Computed values

At the rev-vdW-DF2 level, CH₂CHCH₂-precovered Ir(111) (2.9 CH₂CHCH₂ per nm²) with adsorbed CH₃O (1.03 nm² surface supercell) shows a net Bader charge of the adsorbate of -0.44 e, an adsorption-induced work function change of 0.15 eV and a highest harmonic vibrational frequency of the adsorbate of 2915 cm-1.
According to HSE06 ΔSCF on r²SCAN geometries, a Ga atom (with a share of the trapped electrons; neighbours O at 1.87, 1.97 and 2.01 Å; nearest metal Zn at 2.47 Å; 4.79 Å from the defect) at interstitial H (charge -1; as a hydroxyl; nearest metals Ga at 2.3 Å, Zn at 2.6 Å, In at 2.7 Å, Ga at 2.8 Å and In at 2.8 Å) in amorphous In-Ga-Zn-O (In:Ga:Zn = 3:1:2) (remark: not checked against measurements; a learned potential made the glass; it may ionize in a larger cell; metals trap two of the electrons, and in HSE06 such forms are almost never as stable as charge +1; without the cell's charged background, about 0.2 eV higher per unit of positive charge) has a Ga 2p BE shift vs. mean Ga BE of the defect-free film of -1.17 eV.
At the PBEsol on HSE06 geometries level, the Ti–Zr complex (Ti_Hf–Zr_Hf) in monoclinic HfO₂ (charge state +1, total spin 1/2, approximate point group C1) shows a N↑ − N↓ summed over all Hf atoms of -0.03 electrons, a N↑ − N↓ summed over all O atoms of 1.07 electrons, a N↑ − N↓ summed over all Ti atoms of -0.03 electrons and a N↑ − N↓ summed over all Zr atoms of -0.01 electrons.
According to r2SCAN meta-GGA, Cl in place of Ir at the metastable CSL interface of IrAl (110) and O-terminated α-quartz-structured SiO₂ (0001) (area per solute 1.27 nm², supercell with 10:6 surface cells, rotation angle 0°, in-plane strains in SiO₂ of 1.4% and -0.6%) (remark: this method missed its lab check; an idealized interface, with no sites tried inside the SiO2; the partner has distorted; the clean interface may be only metastable; the host has moments that may be an artifact; the fracture surfaces are metastable; the conductor would break within itself first; the bare oxygen-rich face may have a lower form) has an effect of solute on work of separation, per solute atom, Rice-Wang (positive = cohesion-enhancing, negative = embrittling), IrAl-side fracture surface carrying the solute of -1.46 eV and a change in interfacial work of separation ΔW_sep per area, solute on the IrAl side after fracture of -0.18 J m-2.
According to ωB97X-D3(BJ), gaseous ScCl3(NMe3) (name: trichloro(trimethylamine)scandium) has a Sc Hirshfeld charge of 0.46 e, a Hirshfeld partial charge on each chlorine atom of -0.27 e and a Hirshfeld partial charge on NMe3 of 0.35 e.
At the r²SCAN on r²SCAN+rVV10 geometries level, a surface Ge atom (bonded to 3 Ge, and to F of the adsorbate; 0.7 Å below the adsorbate-free surface's top heavy atom) beside intact adsorbed WF6 on pristine p(2×2)-reconstructed Ge(100) with buckled dimers (coverage 0.78 × 10¹⁴ cm⁻²) (remark: partly dissociated, with a bond stretched by over 18%) shows a Bader charge on Ge in the ground state of 0.44 e and a net Bader charge of the core-ionized germanium atom, core-hole charge included of 0.24 e.
At the LAK with a full core hole on r²SCAN geometries level, an O atom (of a hydroxyl; neighbours Zn at 2.05 Å (which has 4 O), In at 2.12 Å (5 O); H at 0.967 Å; 0.97 Å from the defect) at interstitial H (charge +1; as a hydroxyl; nearest metals In at 2.5 Å, Zn at 2.6 Å, Zn at 2.8 Å, Ga at 2.9 Å and Zn at 3.2 Å) in low-density non-crystalline InGaZnO₄ (mass density 5.53 g/cm³) (spectrum broadened by 1 eV, photon energies calibrated using the experimental ZnO peak) (remark: not checked against measurements; a learned potential made the glass) shows an absolute height of the 1st of 4 peaks in the oxygen K-edge absorption spectrum of 1.36 Mb, a maximum cross-section σ_max of O K-edge absorption peak 2 of 4 of 0.70 Mb, a photoabsorption cross-section σ at the 3rd of 4 O K-edge peaks of 0.65 Mb and a σ_peak (O K-edge, peak 4 of 4) of 0.40 Mb.
At the harmonic transition-state theory on optB88-vdW//rev-vdW-DF2 level, the reaction Al(CH3CH(CH2)CH3)(Me-amd)* → Al(CH3CH(CH2)CH3)* + Me-amd* on Al-terminated NiAl(100) (Me-amd: N,N'-dimethylacetamidinate) (remark: the same calculation in rev-vdW-DF2 missed its lab check on barriers; DFT didn't follow the whole path) shows a log10 of the forward rate coefficient in s⁻¹ at 200 °C of 5.1, a log10 of the forward rate coefficient in s⁻¹ at 300 °C of 6.5, a log10 of the forward rate coefficient in s⁻¹ at 400 °C of 7.5 and a common logarithm of the rate constant of the back reaction in s⁻¹ per site, at 300 °C and unit coverages of 4.0.
At the rev-vdW-DF2 level, MoO2(CH3C(O)CHC(CH2)O)(acac) adsorbed on Mo(111) (acac: acetylacetonate) shows a nearest surface Mo distance from adsorbate H of 2.10 Å.
According to r2SCAN meta-GGA, an In atom (bonded to 5 O; to 6 O without the defect; 3.59 Å from the defect) at an O vacancy with one H 2.3 Å away (charge -1; as H on metal; the missing O was bonded to 4 In; the metals nearest to the vacant site are Ga at 1.6 Å, In at 2.2 Å, In at 2.3 Å, In at 2.6 Å and In at 3.7 Å) in amorphous InGaO_x (In/Ga = 3/1) (remark: such values missed their lab check, which had only other elements; a learned potential made the glass; it may ionize in a larger cell; metals trap two of the electrons, and in HSE06 such forms are almost never as stable as charge +1) has a ¹¹⁵In NMR quadrupolar coupling parameter C_Q of 334 MHz and an EFG asymmetry parameter η of 0.88.
At the RPBE//rev-vdW-DF2 level, HCOOH(ads) on Ru(0001) (1.9 CH3C5H4/nm² preadsorbed) (1.59 nm² surface supercell) (remark: the same calculation in rev-vdW-DF2 missed its lab check on clean surfaces) shows an adsorption energy (negative values indicate binding) of -0.03 eV.
According to binary-encounter-Bethe (BEB) theory on G0W0 levels//ωB97X-D3(BJ), gaseous NbCl5(SMe2) (name: pentachloro(dimethyl sulfide)niobium) (remark: not checked against measurements) has a total electron-impact ionization cross section Q_ion(100 eV) of 30.9 Å², a total electron-impact ionization cross section Q_ion(200 eV) of 23.8 Å², a total electron-impact ionization cross section Q_ion(500 eV) of 13.6 Å² and a total electron-impact ionization cross section Q_ion(1000 eV) of 8.14 Å².
According to ωB97X-D3(BJ), an intermediate in the gas-phase ligand-exchange reaction Ta(CH₃O)₅ + AlCl₃ → Ta(CH₃O)₄Cl + Al(CH₃O)Cl₂ (singlet state, old and new bonds both present) has a Ta–O distance (bond broken in the reaction) of 2.18 Å, a Mayer bond order for the tantalum–oxygen bond that undergoes cleavage in the reaction of 0.41, an Al–Cl distance (bond broken in the reaction) of 2.20 Å, a Mayer bond order for the aluminum–chlorine bond that undergoes cleavage in the reaction of 0.82, a Ta–Cl distance (bond formed in the reaction) of 2.70 Å and a Ta-Cl Mayer bond order (bond formed by the reaction) of 0.38.
At the HSE06 on r²SCAN geometries level, an O atom (bonded to 4 In; 3.68 Å from the defect) at an O vacancy holding one H (charge +1; as H on metal; the missing O was bonded to 2 In and 1 Zn; nearest metals Zn at 1.8 Å, In at 2.1 Å, In at 2.6 Å, In at 3.7 Å and Zn at 3.8 Å) in amorphous InZnO_x (In/Zn = 2/1) (remark: such values missed their lab check; a learned potential made the glass; includes a lasting rearrangement of the glass; the sign means little, as η is near 1) shows a ¹⁷O quadrupole coupling constant (C_Q) of -2.12 MHz.
According to ωB97M-V/C-PCM//B3LYP-D4, acidic Si–O hydrolysis (cluster: SiF₃-OSiH₃, model for: SiO₂, etchant: aq. H₃O⁺) (2 additional explicit H₂O, etchant at 1 mol L⁻¹, associative reaction path) (remark: this method missed its lab check; probably too high, as the hydronium must stay beside the bond) has a Gibbs free energy of activation ΔG‡ at 25 °C for the greatest climb from the reactants or any previously reached minimum of 90.7 kJ mol⁻¹ and a decadic logarithm of the Eyring–Polanyi rate per bond in s⁻¹ at 25 °C with etchant at 1 mol dm⁻³ of -3.1.
According to r2SCAN meta-GGA, boron at the Σ5 (210)[001] symmetric tilt grain boundary in bcc tungsten (one solute per 0.90 nm² of boundary area) (remark: not checked against measurements; may depend strongly on the coverage; the fracture surfaces are metastable) has an E_seg^FS of an interstitial solute from bulk W, solute kept at its as-cleaved position (negative = bound) of -3.69 eV.
At the r²SCAN on r²SCAN+rVV10 geometries level, a surface O atom (bonded to Al, and to Si of the adsorbate; 0.1 Å above the adsorbate-free surface's top heavy atom) beside intact adsorbed SiCl4 on OH/H₂O-terminated AlN(0001) (3:1, one adsorbate on each top Al atom) (coverage 1.00 × 10¹⁴ cm⁻²) (remark: the slab has an unscreened polarization field; the surface is metastable, as it has a lower form; partly dissociated, with a bond stretched by over 18%; a bond of the surface opens) shows a Bader charge on O in the ground state of -1.62 e and a net Bader charge of the core-ionized oxygen atom, core-hole charge included of -0.92 e.
At the rev-vdW-DF2 level, the SiH₂I adsorbate on the Co/Si-terminated CoSi(100) slab with a pre-existing Si adlayer of 13.7 atoms nm⁻² (1.17 nm² surface supercell) shows a shortest Si-Si bond length at the adsorbate/surface interface of 2.35 Å, an intra-adsorbate Si–H bond length of 1.49 Å and an intra-adsorbate Si–I bond length of 2.49 Å.
According to PBE0-D3(BJ) on r²SCAN+rVV10 geometries, the reaction Si-H + NH3 → Si-NH2 + H2 of one molecule with one Si-H bond in silicon-rich hydrogenated amorphous silicon nitride (SiN:H) with 13% H (modelled as Si52N56H16) (at one 1.48 Å bond picked as typical, with the attacked Si bonded to H at 1.48, N at 1.75, N at 1.77 and Si at 2.41 Å, and the leaving H to 1 Si) (remark: barely checked against measurements; the glass is a bond-switching model; other bonds change too; probably about 0.2 eV too low, to judge by coupled cluster on molecules; includes the molecule's move from another atom, where it may react more easily) has an activation barrier ΔE‡ referenced to the molecule's most stable precursor state at the bond of 2.12 eV.
According to PBEsol on r²SCAN+rVV10 geometries, a shorted capacitor of polar (Pca21) Hf0.5Zr0.5O2 (001) on Ti-ended TiN(111) and under RuAl(110) (8 cation planes thick, ordered alloy, rock-salt TiN and CsCl-type RuAl strained to fit the film, abrupt single-domain model, polarization counted from cubic fluorite, at the top electrode) (remark: the same calculation in r2SCAN+rVV10 missed its lab check; includes any change in the interface's bonding) has a change in electron barrier height on polarisation reversal (pointing away from the electrode minus towards it) of -0.31 eV.
According to harmonic transition-state theory on optB88-vdW//rev-vdW-DF2, the reaction SiH3CH3* → CH3* + SiH3* on Ni-terminated δ-Ni2Si(100) (axes b < a < c) precovered with 7.6 CH3 per nm² (1.05 nm² cell) (remark: the same calculation in rev-vdW-DF2 missed its lab check on clean surfaces' barriers; the layer rearranges into a higher form than its reference, and a lower one may exist; the search may have missed a lower arrangement of the layer; only an estimate, as no saddle converged) has a log10 of the forward rate coefficient in s⁻¹ at 200 °C of -16.1, a log10 of the forward rate coefficient in s⁻¹ at 300 °C of -11.6, a log10 of the forward rate coefficient in s⁻¹ at 400 °C of -8.4, a common logarithm of the rate constant of the back reaction in s⁻¹ per site, at 300 °C and unit coverages of 4.8 and a base-10 logarithm of the reaction probability per incident gas molecule at 300 °C, if not blocked by the layer of -23.7.
At the harmonic transition-state theory on r²SCAN+rVV10//rev-vdW-DF2 level, SiH₂I₂(ads) → SiHI₂(ads) + H(ads) on Si-terminated NbSi₂(101̄2), N(CH₃)₂-precovered at 3.9 nm⁻² (1.53 nm² surface supercell) (remark: the same calculation in rev-vdW-DF2 missed its lab check on clean surfaces' barriers; the surface itself rearranges; the layer rearranges into a higher form than its reference, and a lower one may exist; any barrier to entering the layer is left out; only an estimate, as no saddle converged) shows a base-10 logarithm of the reaction probability per incident gas molecule at 300 °C, if not blocked by the layer of -4.1.
According to HSE06 on r²SCAN geometries, an O atom (bonded to 2 In and 1 Ga; 3.39 Å from the defect) at an O vacancy holding one H (charge +1; as H on metal; the missing O was bonded to 3 In and 1 Ga; nearest metals In at 2.0 Å, In at 2.1 Å, Ga at 2.4 Å, In at 2.6 Å and In at 3.8 Å) in amorphous InGaO_x (In/Ga = 1/1) (remark: such values missed their lab check; a learned potential made the glass) has a ¹⁷O quadrupole coupling constant (C_Q) of 3.14 MHz.
At the ωB97M-V//r²SCAN+rVV10 level, the reaction Zr(OH)2* + 2 F* → Zr vacancy + ZrF2(OH)2(g) at a top Zr atom (originally bonded to 6 F; already out on the surface, 6.4 Å from its lattice site) on fluorinated monoclinic ZrO2(-111), with 18.0 F per nm² (in a rebuilt form of the surface, 1.33 nm² cell) (remark: not checked against measurements; a state may be metastable; includes a rearrangement of the surface; the surface has many rebuilt forms, and lower ones may exist; the surface is metastable, as it has a lower form) shows an energy change on desorption of the etch product of 3.29 eV.